Calculated properties

Q: What does SevenNet-0+D3(BJ) (machine-learned potential) give for ordered InSe₀.₅S₀.₅ (R3m)?
A: The c44 is 8.38 GPa.